Calculated properties

Within PET-MAD-S 1.6 (machine-learned potential), a neutral vacant Ta site in Sn3TaS2Se6 (P3m1) (48-atom cell, from the pure elements) (remark: doubtful: it includes the strain energy of another functional's geometry) is found to have a defect formation enthalpy ΔHf of 3.15 eV.

La3Pt2Ge4 (C2/m) was studied in r²SCAN+SOC (remark: doubtful: it includes the strain energy of another functional's geometry), where its ΔEf equals -1.11 eV/atom.

A Hf-for-vanadium substitution in CoVAs (Pnma) (1 in 8) was studied in r2SCAN (remark: doubtful), where its density of states N(E) averaged over approximately EF ± 0.4 eV equals 0.532 states/eV per atom, its spin polarization near EF equals 33.39 %, its net spin magnetization integrated over the cell equals 6.93 μB and its maximum atom-resolved spin moment equals 1.674 μB.

Within HSE06, a Co-for-Rh substitution in PtRhGe (F-43m) (1 in 8) is found to have a density of states N(E) averaged over approximately EF ± 0.4 eV of 0.298 states/eV per atom.

Within PBEsol, an As-for-Sb substitution in ordered Ba0.5Sr0.5AgSb (P-3m1) (1 in 8) is found to have a calculated energy of the lowest unoccupied state relative to the highest occupied state of 0.000 eV.

A Zr-for-Ti substitution (site 3 of 4) in Ti4HfC2N3 (R3m) (1 in 16) was studied in HSE06, where its substitutional energy equals 0.35 eV.

Within HSE06, GdO2(010) surface (C2/m) (3.9 Å film) is found to have a calculated band gap of 4.45 eV.

Within HISS, alpha-Ti (P63/mmc) is found to have a density of states N(E) averaged over approximately EF ± 0.4 eV of 0.637 states/eV per atom.

Within DD-r²SCANH, a Cl-for-O substitution in UBa2Na2O2S4 (P-1) (1 in 6) (remark: doubtful) is found to have a calculated largest Eg near the Fermi energy of 3.001 eV.

Within HSEsol, HgK2Cl4(001) surface (C2/m) (6.9 Å film) is found to have an electron affinity of 2.51 eV.

Within PBEsol, ScAlAs2S8 (P-4) is found to have an average volume per atom of 24.4 A^3/atom.

Hg2Yb (P6/mmm) was studied in LDA (remark: doubtful: it includes the strain energy of another functional's geometry), where its ΔEf equals -0.68 eV/atom.